First-principles data

Task: estimate the r2SCAN ΔSCF on r2SCAN+rVV10 geometries result for an O atom (in CO; bonded to C) of reacted Ni(CO)4 (split into C3NiO3 (on Al and Ni) and CO (on Ni)) on pristine NiAl(110) (1.08 nm⁻² coverage) (remark: not checked against measurements; other products may be lower).
Answer: ΔE_B(O 1s) relative to C-bonded O in Ni(CO)4 gas with the surface's pre-adsorption work function added -3.08 eV, initial-state part of BE(O 1s) + Φ(adsorbate-free surface) − BE(1s of C-bonded O in Ni(CO)4 gas) -0.19 eV and screening term in ΔE_B(O 1s) relative to C-bound O in Ni(CO)4(g), with the adsorbate-free work function φ added to the Fermi-referenced E_B -2.89 eV

Q: What does r2SCAN ΔSCF give for the O atom (of those within 4 Å) whose 1s level changes most at interstitial H (charge -1) in amorphous form of In2O3 (remark: not checked against measurements; a learned potential made the glass; without the cell's charged background, about 0.2 eV higher per unit of positive charge; some sites include a lasting rearrangement of the glass; most sites probably have a lower form)?
A: The average O 1s binding energy shift of 16 sites with respect to the O average in the defect-free film is -0.32 eV, the O 1s core-level binding energy shift relative to the O average in the defect-free film (minimum over 16 sites) is -0.85 eV, the E_b(O 1s, highest of 16 sites) − E_b(O 1s, defect-free film mean) is 0.09 eV, the avg. ΔBE(O 1s) (6 sites bonded to 3 In, vs. mean O BE of the defect-free film) is -0.50 eV and the avg. ΔBE(O 1s) (10 sites bonded to 4 In, vs. mean O BE of the defect-free film) is -0.21 eV.

Task: estimate the HSE06 ΔSCF result for an O atom (bonded to 1 Al at 1.75 Å and 2 Hf at 2.10 to 2.13 Å; at the interface) in a stack of orthorhombic HfO2(100) film on an amorphous Al2O3 substrate (remark: atoms' shifts narrowly missed their lab check; one small model of the interface).
Answer: ΔE_B(O 1s) relative to the average in the orthorhombic HfO2 interior -0.09 eV

Task: estimate the PBEsol ΔSCF on r2SCAN+rVV10 geometries result for an O atom (bonded to 2 Si of the surface) of reacted H2O2 (split into H2O (with no bond to the surface) and O (on Si)) on NH2/H-terminated Si(100)-(2×1) (one of each per dimer, all NH2 on the same side of the dimer row) (0.85 nm⁻² coverage) (remark: not checked against measurements; other products may be lower).
Answer: BE(O 1s) − BE(O 1s of O bonded to H and O in gaseous H2O2) -5.42 eV

Q: What does HSE06 ΔSCF give for an O atom (bonded to 1 Al at 1.80 Å and 2 In at 2.05 to 2.13 Å; 0.2 Å into the InAs from the interface) in a stack of overlayer of Al2O3 on (001)-oriented InAs terminated by indium atoms (remark: atoms' shifts narrowly missed their lab check; one small model of the interface; includes this model's interface dipole)?
A: The O 1s core-level shift with respect to the mean binding energy in the a-Al2O3 interior is -1.31 eV.

Task: estimate the PBEsol ΔSCF on r2SCAN+rVV10 geometries result for an O atom (bonded to C, and to 2 Mo of the surface) of intact adsorbed CO2 on Mo(110) surface with a 1/2 ML (2×1) oxygen overlayer in threefold sites (0.89 nm⁻² coverage) (remark: not checked against measurements).
Answer: ΔE_B(O 1s) relative to C-bonded O in CO2 gas with the surface's pre-adsorption work function added -4.91 eV

Task: estimate the HSE06 ΔSCF on r2SCAN geometries result for a hydroxyl's O at interstitial H (charge -1; with two electrons trapped on metals) in amorphous form of Ga2O3 (remark: a learned potential made the glass; without the cell's charged background, about 0.2 eV higher per unit of positive charge; most sites include a lasting rearrangement of the glass; most sites are probably less stable than at charge +1).
Answer: average O 1s binding energy shift of 16 sites with respect to the O average in the defect-free film 0.63 eV, O 1s core-level binding energy shift relative to the O average in the defect-free film (minimum over 16 sites) -0.19 eV and E_b(O 1s, highest of 16 sites) − E_b(O 1s, defect-free film mean) 1.95 eV

Q: What does PBEsol ΔSCF on r2SCAN geometries give for the F_O–F_O center in rutile O2Ti (charge +2, atom: O with 3 Ti at 1.82 to 2.02 Å, 3.9 Å from the defect) (remark: such values missed their lab check)?
A: The O 1s core-electron binding energy shift (ΔCEBE) relative to the pristine lattice is 0.26 eV.

Q: What does r2SCAN ΔSCF give for the Hf_In–V_Zn center in GaInO4Zn (space group P2/m, no. 10) (Ga and Zn ordered in rows, charge -1, on the In site with 6 O at 2.17 to 2.23 Å, atom: O with 2 Ga at 1.83 Å and 1 Zn at 2.13 Å, 2.1 Å from the defect) (remark: such values missed their lab check)?
A: The O 1s BE shift referenced to the same crystallographic site in the pristine host is -1.16 eV, the O 1s core-level shift with respect to the site-averaged pristine bulk value is -0.90 eV, the initial-state O 1s binding-energy shift with respect to the corresponding site in the pristine crystal is -1.23 eV and the core-hole screening component of the oxygen 1s XPS chemical shift vs. the same crystallographic site in the defect-free crystal is 0.07 eV.

Task: estimate the PBEsol ΔSCF on r2SCAN+rVV10 geometries result for an O atom (in C5H7O2; bonded to C, and to Al of the surface; O-C 1.37 Å, O-surface Al 1.75 Å) of reacted acetylacetone (enol) (split into C5H7O2 (on Al and N) and H (on N)) on pristine AlN(10-10) (1.08 nm⁻² coverage) (remark: not checked against measurements; other products may be lower).
Answer: O 1s binding energy minus that of O bonded to C in gaseous acetylacetone -1.27 eV

Task: estimate the r2SCAN ΔSCF result for an added O atom (bonded to 2 Ti at 1.94 to 2.03 Å and 1 Hf at 1.99 Å; 1.7 Å into the monoclinic HfO2(010) from the electrode's outer plane) at interstitial O (1.7 Å into the monoclinic HfO2(010) from the electrode's outer plane) in a stack of metal-insulator-metal stack of monoclinic (010) HfO2 with (001) TiN electrodes and an additional oxygen dose of 3.7 × 10¹⁴ atoms/cm² (remark: atoms' shifts narrowly missed their lab check; one small model of the interface; includes a wider rearrangement of the stack; the shift's zero is unsure by a few tenths of an eV).
Answer: O 1s core-level shift relative to the mean binding energy 3 to 5.5 Å from the metal in defect-free monoclinic HfO2(010) -0.86 eV

Q: What does r2SCAN ΔSCF give for an O atom (of a hydroxyl; neighbours Ga at 1.86 Å (which has 4 O), In at 2.14 Å (5 O); H at 1.038 Å; 1.04 Å from the defect) at interstitial H (charge +1; as a hydroxyl; nearest metals Ga at 2.4 Å, In at 2.7 Å, Ga at 2.8 Å, In at 2.9 Å and In at 3.1 Å) in amorphous InGaO_x (In/Ga = 1/1) (remark: a learned potential made the glass; includes a lasting rearrangement of the glass; without the cell's charged background, about 0.2 eV higher per unit of positive charge)?
A: The O 1s XPS binding energy shift vs. the mean over O atoms in the defect-free film is 1.06 eV.

Q: What does r2SCAN ΔSCF give for an O atom (bonded to 1 Al at 1.81 Å and 2 Mo at 1.97 to 2.06 Å; 2.5 Å from the defect's centre; 1.3 Å outside the electrode's outer plane) at a Mo vacancy (0.3 Å outside the electrode's outer plane) in a stack of amorphous Al2O3 between Mo(110) electrodes with 6.2 more O per nm² (remark: atoms' shifts narrowly missed their lab check; one small model of the interface; the stack has a lower, rebuilt form; the shift's zero is unsure by a few tenths of an eV)?
A: The O 1s binding energy shift with respect to the average in defect-free amorphous Al2O3 at 3–5.5 Å from the metal is -1.83 eV.

Task: estimate the PBEsol ΔSCF on r2SCAN+rVV10 geometries result for an O atom (in Cl3H2Hf2O3; bonded to 2 Hf) of the adsorbed product of the step Hf-O-H* + HfCl4 → Hf-O-HfCl3* + HCl (earlier: HfCl4 binds at O-H and loses Cl as HCl, then H2O replaces the grafted group's Cl with OH, releasing HCl (three times)) on α-cristobalite SiO2(101) with 4.9 single silanols per nm² (coverage 0.61 per nm²) (remark: not checked against measurements; the product may have lower forms).
Answer: O 1s binding energy shift relative to O bonded to 2 H in gas-phase H2O -3.39 eV

Task: estimate the r2SCAN ΔSCF result for an O atom (neighbours Ga at 1.89 Å (which has 5 O), Zn at 1.94 Å (4 O), Zn at 2.07 Å (5 O), In at 2.21 Å (5 O); 3.53 Å from the defect) at interstitial H (charge -1; as H on metal; nearest metals In at 1.9 Å, In at 1.9 Å, In at 2.8 Å, Zn at 3.0 Å and Zn at 3.2 Å) in amorphous multicomponent oxide with In, Ga and Zn cations in a mole ratio of 5:1:6 (remark: not checked against measurements; a learned potential made the glass; usually not the lowest form at this charge; without the cell's charged background, about 0.2 eV higher per unit of positive charge).
Answer: O 1s XPS binding energy shift vs. the mean over O atoms in the defect-free film 0.16 eV

Q: What does r2SCAN ΔSCF on HSE06 geometries give for an O atom (bonded to 1 H at 0.96 Å, 1 Al at 1.90 Å and 1 In at 2.26 Å; bonded to the added H; 1.2 Å into the amorphous Al2O3 from the interface) at an O vacancy with added 2 H (charge +2; 0.1 Å into the amorphous Al2O3 from the interface) in a stack of non-crystalline Al2O3 layer over a non-crystalline InGaZn4O7 underlayer (remark: atoms' shifts narrowly missed their lab check; one small model of the interface; includes a wider rearrangement of the stack; atoms move off their sites; includes this model's interface dipole)?
A: The ΔBE(O 1s) vs. the interior mean of defect-free amorphous InGaZn4O7 is 2.05 eV.

Task: estimate the LAK ΔSCF on r2SCAN geometries result for the O atom (of those within 4 Å) whose 1s level changes most at an O vacancy (charge +2) in amorphous In-Ga-Zn oxide (In:Ga:Zn = 1:2:1) (remark: not checked against measurements; a learned potential made the glass; without the cell's charged background, about 0.2 eV higher per unit of positive charge; some sites include a lasting rearrangement of the glass).
Answer: average O 1s binding energy shift of 16 sites with respect to the O average in the defect-free film 0.35 eV, O 1s core-level binding energy shift relative to the O average in the defect-free film (minimum over 16 sites) -0.49 eV and E_b(O 1s, highest of 16 sites) − E_b(O 1s, defect-free film mean) 0.95 eV

Q: What does r2SCAN ΔSCF give for an O atom (neighbours In at 2.10 Å (which has 6 O), In at 2.13 Å (5 O), In at 2.20 Å (6 O), In at 2.48 Å (6 O); 2.49 Å from the defect) at interstitial H (charge -1; as H on metal; nearest metals In at 1.8 Å, In at 2.0 Å, Ga at 2.8 Å, In at 3.0 Å and Ga at 3.7 Å) in amorphous InGaO_x (In/Ga = 3/1) (remark: not checked against measurements; a learned potential made the glass; usually not the lowest form at this charge; without the cell's charged background, about 0.2 eV higher per unit of positive charge)?
A: The O 1s XPS binding energy shift vs. the mean over O atoms in the defect-free film is -0.65 eV.

Task: estimate the PBEsol ΔSCF on HSE06 geometries result for an O atom (bonded to 3 Si at 1.76 to 1.88 Å; 2.6 Å from the defect's centre; 1.6 Å into the Si from the interface) at interstitial H (charge +1; 0.5 Å into the amorphous SiO2 from the interface) in a stack of SiO2 on Si(001) (model 3) (remark: atoms' shifts narrowly missed their lab check; one small model of the interface; includes a wider rearrangement of the stack; a final state kept from drawing electrons into an empty level; includes this model's interface dipole).
Answer: ΔBE(O 1s) vs. the interior mean of defect-free amorphous SiO2 0.38 eV, ΔE_init(O 1s) relative to the mean binding energy inside defect-free a-SiO2 2.22 eV and screening contribution to the O 1s binding-energy shift with respect to the average inside the a-SiO2 without the defect -1.84 eV

Q: What does r2SCAN ΔSCF give for an O atom (neighbours Zn at 1.99 Å (which has 3 O), In at 2.07 Å (6 O), In at 2.19 Å (6 O), In at 2.47 Å (7 O); 2.87 Å from the defect) at interstitial H (charge -1; as H on metal; nearest metals Zn at 1.6 Å, Zn at 1.7 Å, In at 2.6 Å, In at 2.7 Å and In at 3.5 Å) in amorphous multicomponent oxide with In, Ga and Zn cations in a mole ratio of 3:1:1 (remark: not checked against measurements; a learned potential made the glass; usually not the lowest form at this charge; includes a lasting rearrangement of the glass; without the cell's charged background, about 0.2 eV higher per unit of positive charge)?
A: The O 1s XPS binding energy shift vs. the mean over O atoms in the defect-free film is -0.57 eV.

Q: What does r2SCAN ΔSCF give for an O atom (neighbours Zn at 1.91 Å (which has 4 O), In at 2.16 Å (5 O), In at 2.24 Å (6 O), In at 2.33 Å (6 O)) in amorphous multicomponent oxide with In, Ga and Zn cations in a mole ratio of 3:2:1 (quenched, defect-free, sample ID 2) (remark: not checked against measurements; a learned potential made the glass)?
A: The O 1s XPS binding energy shift vs. the mean over O atoms in the defect-free film is -0.03 eV.

Task: estimate the HSE06 ΔSCF on r2SCAN geometries result for the V_Sn–H_i center in cassiterite (O2Sn) (charge -3, atom: O with 1 H at 0.99 Å and 2 Sn at 2.05 to 2.09 Å, 1.0 Å from the defect) (remark: such values missed their lab check).
Answer: O 1s core-electron binding energy shift (ΔCEBE) relative to the pristine lattice 0.14 eV

Q: What does RPBE ΔSCF on r2SCAN+rVV10 geometries give for an O atom (bonded to 2 H, and to Ti of the surface) of intact adsorbed H2O on clean (001) face of TiSi2 in the C54 structure (0.64 nm⁻² coverage) (remark: not checked against measurements; the thin slab distorts; the surface is metastable, as it has a lower form)?
A: The O 1s binding energy shift relative to O bonded to 2 H in gas-phase H2O, with the work function of the adsorbate-free surface added is -2.09 eV.

Task: estimate the RPBE ΔSCF on r2SCAN+rVV10 geometries result for an O atom (in CO; bonded to C) of reacted Co(CO)3(NO) (split into C2CoNO3 (on Co and Si) and CO (on Co)) on bare CoSi2(111), ending in a Si-Co-Si trilayer (coverage 0.91 per nm²) (remark: not checked against measurements; other products may be lower).
Answer: ΔE_B(O 1s) relative to C-bonded O in Co(CO)3(NO) gas with the surface's pre-adsorption work function added -2.87 eV

Task: estimate the r2SCAN ΔSCF result for interstitial O next to interstitial O in monoclinic ZrO2 (space group P21/c) (charge -2, atom: O with 1 O at 1.44 Å and 4 Zr at 2.09 to 2.74 Å, part of the defect) (remark: such values missed their lab check).
Answer: O 1s core-level shift with respect to the site-averaged pristine bulk value 1.25 eV, initial-state term of ΔE_B(O 1s) (reference: mean over O sites in the perfect lattice) 1.19 eV and final-state contribution to the O 1s core-level shift relative to the average over O sites in the perfect crystal 0.06 eV

Q: What does HSE06 ΔSCF give for an O atom (bonded to 2 Si at 1.58 to 1.71 Å with an angle of 131°; 2.6 Å from the defect's centre; 0.9 Å into the amorphous SiO2 from the interface at the Si face (0001) of 4H-SiC) at an O vacancy (charge +2; 0.9 Å into the amorphous SiO2 from the interface at the Si face (0001) of 4H-SiC) in a stack of nitrogen-containing SiO2 on the ±(0001) surfaces of 4H-SiC (remark: atoms' shifts narrowly missed their lab check; one small model of the interface)?
A: The ΔBE(O 1s) vs. the interior mean of defect-free amorphous SiO2 is 1.54 eV.

Q: What does HSE06 ΔSCF on r2SCAN geometries give for the F_O–V_O center in monoclinic HfO2 (space group P2_1/c, no. 14) (charge -1, on the O site with 4 Hf at 2.14 to 2.25 Å and the O site with 3 Hf at 2.04 to 2.14 Å, atom: O with 3 Hf at 2.04 to 2.13 Å, 3.5 Å from the defect) (remark: such values missed their lab check)?
A: The O 1s BE shift referenced to the same crystallographic site in the pristine host is -0.56 eV and the O 1s core-level shift with respect to the site-averaged pristine bulk value is -0.82 eV.

Task: estimate the RPBE ΔSCF on r2SCAN+rVV10 geometries result for an O atom (bonded to C, and to Cu of the surface; accepting an H bond from O) of intact adsorbed hexafluoroacetylacetone (enol) on clean Cu(111) (1.14 nm⁻² coverage) (remark: not checked against measurements).
Answer: core-level O 1s binding-energy shift (relative to O bonded to C in gaseous Hhfac, after adding the adsorbate-free surface's work function) -3.53 eV

Task: estimate the HSE06 ΔSCF on r2SCAN geometries result for an O atom (of a hydroxyl; neighbours Ga at 2.11 Å (which has 6 O), In at 2.18 Å (6 O), In at 2.51 Å (6 O); H at 1.008 Å; 1.01 Å from the defect) at interstitial H (charge +1; as a hydroxyl; nearest metals Ga at 2.5 Å, In at 2.5 Å, In at 2.6 Å, Ga at 2.7 Å and In at 2.8 Å) in amorphous multicomponent oxide with In, Ga and Zn cations in a mole ratio of 4:2:3 (remark: a learned potential made the glass; without the cell's charged background, about 0.2 eV higher per unit of positive charge).
Answer: O 1s XPS binding energy shift vs. the mean over O atoms in the defect-free film 0.95 eV

Task: estimate the PBEsol ΔSCF on r2SCAN+rVV10 geometries result for an O atom (bonded to 2 Si of the surface) of reacted O3 (split into O (on Si) and O2 (on Ge and Si)) on Si0.5Ge0.5(100)-(2×1), with one H on each dimer atom (coverage 0.82 per nm²) (remark: not checked against measurements; one random arrangement of the alloy; other products may be lower).
Answer: ΔE_B(O 1s) relative to O-bound O in O3 gas -5.75 eV

Q: What does r2SCAN ΔSCF give for an O atom (bonded to 2 Zr at 2.10 to 2.43 Å and 2 Hf at 2.13 to 2.33 Å; 4.0 Å into the orthorhombic Hf0.5Zr0.5O2 from the electrode's outer plane that the polarization points away from) in a stack of TiN(111)/o-Hf0.5Zr0.5O2/TiN(111) heterostructure with extra O at an areal density of 5.6 nm⁻² (remark: atoms' shifts narrowly missed their lab check; one small model of the interface; the oxide has a head-to-head domain wall; the shift's zero is unsure by a few tenths of an eV)?
A: The O 1s photoelectron peak shift in binding energy, zeroed at the mean line 3 to 5.5 Å into the orthorhombic Hf0.5Zr0.5O2 from the metal is -0.19 eV.

Q: What does r2SCAN ΔSCF give for the Si_N–O_i center in β-N4Si3 (charge -3, on the N site with 3 Si at 1.73 to 1.74 Å, atom: O with 3 Si at 1.77 to 1.85 Å and 1 N at 2.23 Å, part of the defect) (remark: such values missed their lab check)?
A: The O 1s XPS chemical shift vs. O on the N site (q = +1) is -5.28 eV, the O 1s initial-state CLS vs. O_N (q = +1) is -4.89 eV and the core-hole screening contribution to the O 1s binding-energy shift with respect to substitutional O_N with charge +1 is -0.39 eV.